compound	case	method	remark	result
a-InGaO (In:Ga = 1:5)	Ga atom (bonded to 4 O at 1.79 to 1.91 Å) (the higher in coupling of 2 such), defect-free, quenched sample 3	HSE06 on r2SCAN geometries	such values missed their lab check; a learned potential made the glass	⁷¹Ga quadrupole coupling C_Q (eQV_zz/h) 18.7 MHz
a-GaZnO (Ga:Zn = 5:1)	Ga atom (bonded to 4 O; 3.21 Å from the defect) at an O vacancy holding one H (charge +1; as H on metal; the missing O was bonded to 3 Ga; nearest metals Ga at 1.6 Å, Ga at 1.9 Å, Ga at 3.0 Å, Ga at 3.2 Å and Ga at 3.6 Å)	LAK on r2SCAN geometries	such values missed their lab check; a learned potential made the glass; includes a lasting rearrangement of the glass	⁷¹Ga quadrupole coupling C_Q (eQV_zz/h) 12.6 MHz
amorphous In-Ga-Zn oxide (In:Ga:Zn = 2:3:1)	Ga atom (bonded to 4 O; 2.34 Å from the defect) at interstitial H (charge -1; as H on metal; nearest metals In at 1.8 Å, Zn at 1.9 Å, Ga at 2.3 Å, In at 2.6 Å and In at 3.5 Å)	HSE06 on r2SCAN geometries	such values missed their lab check; a learned potential made the glass; usually not the lowest form at this charge; includes a lasting rearrangement of the glass	⁷¹Ga quadrupole coupling C_Q (eQV_zz/h) 19.9 MHz
a-GaZnO (Ga:Zn = 2:1)	Ga atom (bonded to 4 O at 1.81 to 1.96 Å) (the lower in coupling of 2 such), defect-free, quenched sample 4	HSE06 on r2SCAN geometries	such values missed their lab check; a learned potential made the glass	⁷¹Ga quadrupole coupling C_Q (eQV_zz/h) 20.6 MHz
non-crystalline Ga2O3	Ga atom (bonded to 5 O; 3.61 Å from the defect) at an O vacancy with one H 3.0 Å away (charge -1; as H on metal; the missing O was bonded to 3 Ga; the metals nearest to the vacant site are Ga at 1.0 Å, Ga at 1.8 Å, Ga at 2.5 Å, Ga at 3.0 Å and Ga at 3.2 Å)	HSE06 on r2SCAN geometries	such values missed their lab check; a learned potential made the glass; metals trap two of the electrons; includes a lasting rearrangement of the glass	⁷¹Ga quadrupole coupling C_Q (eQV_zz/h) -19.5 MHz
a-GaZnO (Ga:Zn = 1:2)	Ga atom (bonded to 5 O at 1.86 to 2.03 Å), defect-free, quenched sample 4	r2SCAN meta-GGA	such values missed their lab check; a learned potential made the glass	⁷¹Ga quadrupole coupling C_Q (eQV_zz/h) -13.0 MHz; asymmetry parameter η of the electric field gradient tensor 0.14
a-InGaO (In:Ga = 1:2)	Ga atom (bonded to 4 O; to 5 O without the defect; 3.50 Å from the defect) at an O vacancy (charge +2; the missing O was bonded to 2 In and 1 Ga; nearest metals In at 2.2 Å, In at 2.3 Å, Ga at 2.8 Å, Ga at 3.3 Å and Ga at 3.5 Å)	r2SCAN meta-GGA	such values missed their lab check; a learned potential made the glass; includes a lasting rearrangement of the glass	⁷¹Ga quadrupole coupling C_Q (eQV_zz/h) 23.1 MHz; asymmetry parameter η of the electric field gradient tensor 0.88
amorphous In-Ga-Zn-O (In:Ga:Zn = 1:4:1)	Ga atom (bonded to 5 O and 1 H; to 6 O without the defect; 2.11 Å from the defect) at an O vacancy holding one H (charge +1; as H on metal; the missing O was bonded to 1 In and 3 Ga; nearest metals Ga at 1.9 Å, Ga at 2.1 Å, Ga at 2.5 Å, In at 2.5 Å and Ga at 3.2 Å)	LAK on r2SCAN geometries	such values missed their lab check; a learned potential made the glass	⁷¹Ga quadrupole coupling C_Q (eQV_zz/h) -15.2 MHz